- Ir$_3$Zn$_5$ (Cmmm, #65), vacancy: Ir1: r2SCAN, with the LDA for the positron (remark: may be too large) share of the positron within 2 Å of the missing Ir1 91 %